First-principles data

According to r2SCAN, Ti₂MoNi [P4/mmm, No. 123] has a mean Ti Bader volume of 10.3 Å³, a mean Mo Bader volume of 20.1 Å³ and a mean Ni Bader volume of 17.5 Å³.
At the r²SCAN+rVV10 level, TlBrF₂ [C2/m, No. 12] shows a mean Tl Bader volume of 17.1 Å³, a mean Br Bader volume of 34.0 Å³ and a mean F Bader volume of 16.3 Å³.
According to r²SCAN+U, Cu₂ZnIrO₆ [P1, No. 1] has a mean Cu Bader volume of 9.1 Å³, a mean Zn Bader volume of 9.8 Å³, a mean Ir Bader volume of 10.7 Å³ and a mean O Bader volume of 11.4 Å³.
At the r2SCAN level, Na₅Ti₂Si₂O₉(PO₄) [P1̄, No. 2] shows a mean Na Bader volume of 8.5 Å³, a mean Ti Bader volume of 6.9 Å³, a mean Si Bader volume of 2.8 Å³, a mean P Bader volume of 2.8 Å³ and a mean O Bader volume of 15.8 Å³.